DFT results

Within HSE06, monoclinic CdHg$_3$Te$_2$Se$_2$ (C2, #5) (remark: doubtful: it includes the strain energy of another functional's geometry) is found to have a mixing energy relative to CdHg$_3$Se$_4$ and CdHg$_3$Te$_4$ in the I-42m structure of 6.997 meV atom⁻¹.